Simulation summary

1. dissociation of adsorbed SiBrCH$_{3}$ into adsorbed CH$_{3}$ and SiBr on Si-terminated ZrSi$_{2}$(021) (lattice parameters c < a < b): harmonic transition-state theory on RPBE//rev-vdW-DF2 log10 of the forward rate constant in s⁻¹ (200 °C) -2.3, log10 of the forward rate constant in s⁻¹ (300 °C) 0.3, log10 of the forward rate constant in s⁻¹ (400 °C) 2.1, log10 of the backward rate constant in s⁻¹ (300 °C, per site at unit coverages) -4.1
2. surface reaction CH$_{3}$CH$_{2}$CH$_{2}$CH$_{3}$_ads → CH$_{3}$CH$_{2}$CH$_{2}$CH$_{2}$_ads + H_ads on RuAl(110), Al/Ru termination: harmonic transition-state theory on r²SCAN+rVV10//rev-vdW-DF2 (remark: the same calculation in rev-vdW-DF2 missed its lab check on barriers; the slab's lower magnetic state isn't used) log10 of the forward rate constant in s⁻¹ (200 °C) 6.8, log10 of the forward rate constant in s⁻¹ (300 °C) 7.7, log10 of the forward rate constant in s⁻¹ (400 °C) 8.4, log10 of the backward rate constant in s⁻¹ (300 °C, per site at unit coverages) 4.5, log10 of the reaction probability per collision from the gas (300 °C) -1.7
3. the reaction HCOOH* → HCO* + OH* on Rh(111) precovered with 1.3 (Cp) per nm², 1.57 nm² cell: harmonic transition-state theory on rev-vdW-DF2 (remark: this method missed its lab check on clean surfaces' barriers) log10 of the forward rate constant in s⁻¹ (200 °C) 9.1, log10 of the forward rate constant in s⁻¹ (300 °C) 9.6, log10 of the forward rate constant in s⁻¹ (400 °C) 9.9, log10 of the backward rate constant in s⁻¹ (300 °C, per site at unit coverages) 8.4
4. reaction Mo(CH2CHCH2)Cp(CO)2* → Mo(CH2CCH2)Cp(CO)2* + H* on Mo(321): harmonic transition-state theory on optB88-vdW//rev-vdW-DF2 (remark: the same calculation in rev-vdW-DF2 missed its lab check on barriers; an adsorbate's ring lies on the surface, and has nearly left its metal; the barrier may be too low, as DFT didn't follow the whole path; the barrier may be far too high, as the path may not begin at the reactant's lowest pose) log10 of the forward rate constant in s⁻¹ (200 °C) 7.2, log10 of the forward rate constant in s⁻¹ (300 °C) 8.2, log10 of the forward rate constant in s⁻¹ (400 °C) 9.0
5. CH$_{3}$C(CH$_{2}$)CH$_{3}$ loss from adsorbed Cu(CH$_{3}$C(CH$_{2}$)CH$_{3}$) to give Cu* + CH$_{3}$C(CH$_{2}$)CH$_{3}$* on Al/Cu-terminated η2-CuAl(001) (b < c < a setting): harmonic transition-state theory on rev-vdW-DF2 (remark: this method missed its lab check on barriers) log10 of the forward rate constant in s⁻¹ (200 °C) 2.8, log10 of the forward rate constant in s⁻¹ (300 °C) 4.6, log10 of the forward rate constant in s⁻¹ (400 °C) 5.9, log10 of the backward rate constant in s⁻¹ (300 °C, per site at unit coverages) 4.8
6. reaction of adsorbed N$_{2}$H$_{4}$ with adsorbed F to give adsorbed NH$_{2}$NH and adsorbed HF on Ru(0001) pre-covered with 11.8 F atoms per nm², A = 1.02 nm²: harmonic transition-state theory on optB88-vdW//rev-vdW-DF2 (remark: the same calculation in rev-vdW-DF2 missed its lab check on clean surfaces' barriers) log10 of the forward rate constant in s⁻¹ (200 °C, per site at unit coverages) 2.3, log10 of the forward rate constant in s⁻¹ (300 °C, per site at unit coverages) 4.2, log10 of the forward rate constant in s⁻¹ (400 °C, per site at unit coverages) 5.5
7. reaction Ir(C2H4)2(Cp)* + O* → Ir(C2H4)2* + cyclo[CH(O)CHCHCHCH]* on Ir(111) precovered with 5.0 O per nm², A = 1.61 nm²: harmonic transition-state theory on optB88-vdW//rev-vdW-DF2 (remark: the same calculation in rev-vdW-DF2 missed its lab check on clean surfaces' barriers; the path may rise further; only an estimate, as no saddle converged; may be too fast, as any rise to the separated fragments isn't counted) log10 of the forward rate constant in s⁻¹ (200 °C, per site at unit coverages) -0.6, log10 of the forward rate constant in s⁻¹ (300 °C, per site at unit coverages) 1.9, log10 of the forward rate constant in s⁻¹ (400 °C, per site at unit coverages) 3.6
8. chlorine loss from adsorbed SiCl$_{3}$F (SiCl$_{3}$F* → SiCl$_{2}$F* + Cl*) on the Si/Ti-terminated C54-TiSi$_{2}$(131) slab with bulk axes a < b < c: harmonic transition-state theory on RPBE//rev-vdW-DF2 (remark: the reactant is unbound in this method, so this means little) log10 of the forward rate constant in s⁻¹ (200 °C) 9.8, log10 of the forward rate constant in s⁻¹ (300 °C) 10.3, log10 of the forward rate constant in s⁻¹ (400 °C) 10.7
9. SiH$_{3}$Cl(ads) → SiH$_{3}$(ads) + Cl(ads) on acac-precovered (2.6 nm⁻²) Co/Si-terminated CoSi(100), 1.56 nm² cell, acac: acetylacetonate: harmonic transition-state theory on rev-vdW-DF2 (remark: this method missed its lab check on clean surfaces' barriers; the barrier may be too high, as the path starts above the reactants' lowest state) log10 of the forward rate constant in s⁻¹ (200 °C) 5.3, log10 of the forward rate constant in s⁻¹ (300 °C) 6.6, log10 of the forward rate constant in s⁻¹ (400 °C) 7.5, log10 of the backward rate constant in s⁻¹ (300 °C, per site at unit coverages) 5.8, log10 of the reaction probability per collision from the gas (300 °C, if the layer doesn't block it) -6.1
10. the reaction cyclo[C(CHC)CCHCHCH]* → cyclo[C(CH)CCHCHCH]* + C* on Al-terminated Ni2Al3(10-11): harmonic transition-state theory on rev-vdW-DF2 (remark: this method missed its lab check on barriers) log10 of the forward rate constant in s⁻¹ (200 °C) 1.0, log10 of the forward rate constant in s⁻¹ (300 °C) 3.1, log10 of the forward rate constant in s⁻¹ (400 °C) 4.6, log10 of the backward rate constant in s⁻¹ (300 °C, per site at unit coverages) 1.9
11. elementary step MoH$_{2}$(ads) + H(ads) → MoH(ads) + H$_{2}$(ads) on tetragonal MoSi$_{2}$(110) (Mo/Si termination): harmonic transition-state theory on RPBE//rev-vdW-DF2 (remark: the saddle has no imaginary mode on a rigid slab) log10 of the forward rate constant in s⁻¹ (200 °C, per site at unit coverages) 5.9, log10 of the forward rate constant in s⁻¹ (300 °C, per site at unit coverages) 7.0, log10 of the forward rate constant in s⁻¹ (400 °C, per site at unit coverages) 7.8, log10 of the backward rate constant in s⁻¹ (300 °C, per site at unit coverages) 12.6
12. CCCHC(C)O* → CCCHCC* + O* step on a θ-CuAl$_{2}$(101) slab with mixed Al/Cu termination: harmonic transition-state theory on rev-vdW-DF2 (remark: this method missed its lab check on barriers; the surface itself rearranges; a much lower path may exist) log10 of the forward rate constant in s⁻¹ (200 °C) 0.5, log10 of the forward rate constant in s⁻¹ (300 °C) 2.8, log10 of the forward rate constant in s⁻¹ (400 °C) 4.3, log10 of the backward rate constant in s⁻¹ (300 °C, per site at unit coverages) -4.6